Simulation summary

formula	case	method	remark	A$_{iso}$(³³S) [MHz]	b(³³S) [A∥ = a + 2b] [MHz]
diamond cubic silicon	V$_{\mathrm{Si}}$-S$_{\mathrm{Si}}$ pair, charge -1, spin 1/2, about Cs symmetry, nucleus: S with 3 Si at 2.31 Å, part of the defect, 3.76 Å from the atom with the most spin	PBEsol on HSE06 geometries	not a gapped ground state in this method; sensitive to the k-mesh; rough, as it's sensitive to the k-mesh; the isotropic part lacks core polarization	38.7	-0.15